Computed values

* Sc3B5C [P-62m]: DFT (r2SCAN) E_form -0.85 eV atom⁻¹
* BaHg2ZnTe4 [I-42m]: r2SCAN+rVV10 E_form -0.67 eV atom⁻¹
* Lu2TlPb2 [I4/mmm], without spin polarization: DFT (r2SCAN) E_form -0.23 eV atom⁻¹
* LaRe2B2 [Fddd]: DFT (r2SCAN) E_form -0.24 eV atom⁻¹